crystal; symmetry; system; theory; result; experiment
Sc4In3N7; R-3m; -; PBEsol; elastic Debye temperature 658.8 K; -
Rb2K2SeS; Pmn21; -0.5% biaxial strain in the (010) plane; PBEsol; calculated smallest direct gap 2.113 eV; -
SnS2; Fd-3m; -; r2SCAN+D3(BJ); calculated smallest direct gap 1.586 eV; SnS2 (CdI2 type, P-3m1): smallest direct gap 2.88 eV (single crystal, forbidden direct transitions, optical absorption)
Rb2AuF; R-3m; -; r2SCAN-L; formation energy -1.51 eV per atom; -